DFT (PBE) gives PdNi<sub>3</sub>Si<sub>4</sub> in Pmc2<sub>1</sub> an average volume per atom of 13.0 Å³/atom.
DFT (PBE) gives LaAl4 in I4/mmm (on the lattice of SrAl4) a mean nearest-neighbour distance of 2.801 Å and an average nearest-neighbor distance at the 16-coordinate La site of 3.502 Å.